With HSE06 on r2SCAN geometries, we obtain for an O atom (bonded to 2 In and 2 Ga; 3.65 Å from the defect) at an O vacancy holding two H (charge +2; as one H on metal and a hydroxyl; the missing O was bonded to 1 In and 2 Ga; nearest metals Ga at 1.8 Å, In at 2.2 Å, Ga at 2.5 Å, Ga at 3.4 Å and Ga at 3.8 Å) in amorphous In-Ga-Zn oxide (In:Ga:Zn = 2:3:1) (remark: such values missed their lab check; a learned potential made the glass; the sign means little, as η is near 1) a ¹⁷O quadrupole coupling constant (C_Q) of 2.64 MHz.

With r2SCAN with semicore states, we obtain for an O atom (bonded to 2 In and 2 Zn at 1.89 to 2.15 Å) in a-In-Zn-O (cation ratio In:Zn = 1:2) (defect-free, quenched sample 7) (remark: such values missed their lab check; a learned potential made the glass) a ¹⁷O quadrupole coupling constant (C_Q) of -1.72 MHz.

With r2SCAN, we obtain for an O atom (bonded to 3 Ga; 2.11 Å from the defect) at interstitial H (charge +1; as a hydroxyl; nearest metals Ga at 2.5 Å, In at 2.6 Å, In at 2.9 Å, Ga at 3.1 Å and Ga at 3.2 Å) in a-In-Ga-O (cation ratio In:Ga = 1:1) (remark: such values missed their lab check; a learned potential made the glass; the sign means little, as η is near 1) a ¹⁷O quadrupole coupling constant (C_Q) of 3.60 MHz and an asymmetry parameter of the nuclear quadrupole interaction of 0.98.

Calculations on an O atom (bonded to 4 In; 3.05 Å from the defect) at an O vacancy (charge +2; the missing O was bonded to 1 In and 3 Ga; nearest metals Ga at 1.8 Å, Ga at 2.3 Å, In at 2.8 Å, Ga at 3.2 Å and Ga at 3.5 Å) in a-In-Ga-O (cation ratio In:Ga = 1:2) with LAK on r2SCAN geometries (remark: such values missed their lab check; a learned potential made the glass) yield a ¹⁷O quadrupole coupling constant (C_Q) of 3.72 MHz.

With r2SCAN, we obtain for an O atom (bonded to 3 Ga; 3.21 Å from the defect) at interstitial H (charge +1; as a hydroxyl; nearest metals Zn at 2.4 Å, Ga at 2.5 Å, Ga at 2.8 Å, Ga at 2.8 Å and Ga at 2.9 Å) in amorphous Ga-Zn oxide (Ga:Zn = 2:1) (remark: such values missed their lab check; a learned potential made the glass; includes a lasting rearrangement of the glass) a ¹⁷O quadrupole coupling constant (C_Q) of 5.22 MHz and an asymmetry parameter of the nuclear quadrupole interaction of 0.30.

With LAK on r2SCAN geometries, we obtain for an O atom (bonded to 2 In and 2 Zn at 1.98 to 2.23 Å) in a-In-Zn-O (cation ratio In:Zn = 1:1) (defect-free, quenched sample 5) (remark: such values missed their lab check; a learned potential made the glass) a ¹⁷O quadrupole coupling constant (C_Q) of -2.10 MHz.

Calculations on an O atom (of a hydroxyl; neighbours Ga at 1.93 Å (which has 4 O), Zn at 2.08 Å (5 O), In at 2.22 Å (6 O); H at 1.015 Å; 1.01 Å from the defect) at interstitial H (charge -1; as a hydroxyl; nearest metals Ga at 2.4 Å, Zn at 2.5 Å, In at 2.6 Å, In at 2.8 Å and In at 2.9 Å) in amorphous InGaZnO_x (In/Ga/Zn molar ratio 3/1/1) with LAK on r2SCAN geometries (remark: such values missed their lab check; a learned potential made the glass; it may ionize in a larger cell; metals trap two of the electrons, and in HSE06 such forms are almost never as stable as charge +1; includes a lasting rearrangement of the glass) yield a ¹⁷O quadrupole coupling constant (C_Q) of -3.75 MHz and an asymmetry parameter of the nuclear quadrupole interaction of 0.46.

Calculations on an O atom (bonded to 3 Ga; 2.92 Å from the defect) at an O vacancy (charge 0; the missing O was bonded to 3 Ga; nearest metals Ga at 1.7 Å, Ga at 1.7 Å, Ga at 2.1 Å, Ga at 3.1 Å and Ga at 3.2 Å) in non-crystalline Ga2O3 with HSE06 on r2SCAN geometries (remark: such values missed their lab check; a learned potential made the glass; the sign means little, as η is near 1) yield a ¹⁷O quadrupole coupling constant (C_Q) of -5.26 MHz.

With LAK on r2SCAN geometries, we obtain for an O atom (bonded to 2 In, 1 Ga and 1 Zn; 3.78 Å from the defect) at an O vacancy holding one H (charge +1; as H on metal; the missing O was bonded to 2 Ga; nearest metals Ga at 1.8 Å, Ga at 2.4 Å, Zn at 2.7 Å, Ga at 2.9 Å and Zn at 3.0 Å) in amorphous InGaZnO_x (In/Ga/Zn molar ratio 1/4/1) (remark: such values missed their lab check; a learned potential made the glass) a ¹⁷O quadrupole coupling constant (C_Q) of -2.47 MHz.

Calculations on an O atom (bonded to 3 Zn at 1.90 to 1.93 Å) in amorphous Ga-Zn oxide (Ga:Zn = 1:1) (defect-free, quenched sample 6) with LAK on r2SCAN geometries (remark: such values missed their lab check; a learned potential made the glass) yield a ¹⁷O quadrupole coupling constant (C_Q) of 3.14 MHz.

With LAK on r2SCAN geometries, we obtain for an O atom (bonded to 1 In, 2 Ga and 1 Zn at 1.87 to 2.25 Å) in amorphous InGaZnO_x (In/Ga/Zn molar ratio 1/1/4) (defect-free, quenched sample 6) (remark: such values missed their lab check; a learned potential made the glass) a ¹⁷O quadrupole coupling constant (C_Q) of 1.88 MHz.

Calculations on an O atom (bonded to 2 Ga and 1 Zn; 2.82 Å from the defect) at an O vacancy with one H 2.8 Å away (charge -1; as H on metal; the missing O was bonded to 3 Ga; the metals nearest to the vacant site are Ga at 1.5 Å, Ga at 1.6 Å, Ga at 2.5 Å, Zn at 3.3 Å and Zn at 3.7 Å) in a-Ga-Zn-O (cation ratio Ga:Zn = 1:2) with HSE06 on r2SCAN geometries (remark: such values missed their lab check; a learned potential made the glass; metals trap two of the electrons, and in HSE06 such forms are almost never as stable as charge +1) yield a ¹⁷O quadrupole coupling constant (C_Q) of 5.55 MHz.